First-principles data

We ran RPBE on α-tungsten and found that its change in relaxed volume from rev-vdW-DF2's is 2.4 %.
We ran HSE06-D3(BJ)//r²SCAN+rVV10 on the reaction N-H* + Hf(NMe2)4 → N-Hf(NMe2)3* + HNMe2 (Hf(NMe2)4 = tetrakis(dimethylamido)hafnium) at a full inhibitor layer of trichloro(propyl)silane (bound by Si(nPr)Cl3 + H* → SiC3H7Cl2* + HCl; 2.6 per nm²) on amorphous Si3N4, surface groups: 4.3 NH2/nm² + 4.3 NH/nm² (supercell area of 1.16 nm²) (remark: not checked against measurements; its edge-sharing tetrahedra may be unusually reactive; one patch of a glass that a learned potential made; the slab has a lower form) and found that its reaction energy (from the separated reactants to the adsorbed products) is 1.19 eV.
We ran HSE06 on r²SCAN+rVV10 geometries on hafnium-doped wurtzite AlN (18.8% of the cation sites) with 6.25% compensating cation vacancies (stress-free, single Al36Hf9N48 special quasirandom structure, collective polarization reversal through the hexagonal-BN-like intermediate) and found that its theoretical band gap (at the transition state) is 3.19 eV.
When an oxygen vacancy in a stack of a-HfO2 between two Ti3AlC(001) electrodes (interface 1, 1.8 Å from the electrode's outermost plane, site bonded to 1 Al and 2 Hf, 7.2×10¹³ /cm²) is calculated with LAK (remark: one site in one model), the number of Bader electrons that the electrode gains from the defect is 1.08.
We ran rev-vdW-DF2 on the reaction CH2OH* → CH2* + OH* on Al/Co-terminated CoAl(110) (remark: this method missed its lab check) and found that its activation barrier from the adsorbed reactant is 0.12 eV.
When an Al atom (in C4H13AlN; bonded to 2 H and N, and to 3 Cu of the surface) of reacted AlH3(NEtMe2) (split into C4H13AlN (on Cu) and H (on Cu)) on pristine Cu(111) (θ = 1.14 nm⁻²) is calculated with r²SCAN on r²SCAN+rVV10 geometries (remark: other products may be lower), the Bader charge of Al (ground state) is 2.05 e, the Bader charge of Al (with the core hole, counting its charge) is 1.31 e and the adsorbate's gain of Bader electrons with the core hole (which overstates the charge transfer) is 1.38.
When the appearance of O⁺ from gaseous BiOF under electron impact (co-products: BiF + 2 e⁻) is calculated with PBE0-D3(BJ)//ωB97X-D3(BJ) (remark: not checked against measurements), the thermochemical threshold energy at 0 K is 17.26 eV.
We ran optB88-vdW//r²SCAN+rVV10 on the reaction O-H* + Hf(NMe2)4 → O-Hf(NMe2)3* + HNMe2 (Hf(NMe2)4 = tetrakis(dimethylamido)hafnium) on amorphous HfO2 with 6.7×10¹⁴ OH/cm² (supercell area of 1.19 nm²) (remark: r2SCAN+rVV10 missed its lab check on barriers; a lower path may exist; one patch of a glass that a learned potential made) and found that its transition-state energy (relative to the separated reactants) is -2.01 eV.
When a Zn atom (bonded to 4 O; 3.02 Å from the defect) at interstitial H (charge -1; as H on metal; nearest metals Zn at 1.7 Å, Zn at 2.0 Å, Zn at 2.2 Å, Zn at 3.0 Å and Ga at 3.2 Å) in amorphous Ga-Zn oxide (Ga:Zn = 1:5) is calculated with HSE06 on r²SCAN geometries (remark: such values missed their lab check; a learned potential made the glass; usually not the lowest form at this charge), the quadrupole coupling C_Q of ⁶⁷Zn is 23.2 MHz.
We ran ωB97M-V//PBE0-D3(BJ) on gaseous Cu(OtBu) and found that its ground-state spin multiplicity is 1.
When the cleavage of the Ga–O bond of [Ga(OH)3-OSi(OH)3]⁻ (a cluster model for gallium silicate) by HF2⁻ in water (microsolvated by 3 extra waters, 1 mol/L etchant, metal binds the entering ligand first) is calculated with ωB97M-V/SMD//B3LYP-D4 (remark: this method missed its lab check; continuum solvation is poor at so high a charge; includes the metal's uptake of water; the metal may hold too few waters; forms with a further bridge, which can be much lower, were left out), the electronic energy of the reactant complex relative to the separated reactants is -84.4 kJ/mol, the electronic energy of the first transition state relative to the separated reactants (Ga-F forms and H transfer) is -56.7 kJ/mol, the electronic energy of the first intermediate relative to the separated reactants (with the bond whole and a new group other than water on the metal) is -97.6 kJ/mol, the electronic energy of the second transition state relative to the separated reactants (Ga-F forms) is -79.6 kJ/mol, the electronic energy of the second intermediate relative to the separated reactants (with the bond whole and a new group other than water on the metal) is -91.0 kJ/mol and the electronic energy of the third transition state relative to the separated reactants (Ga-O breaks) is -46.2 kJ/mol.
When the electron-induced heterolysis Rh(O2CH)2 → Rh(O2CH)⁺ + O2CH⁻ in the gas phase is calculated with PBE0-D3(BJ)//ωB97X-D3(BJ) (remark: not checked against measurements), the thermochemical threshold energy at 0 K is 8.85 eV.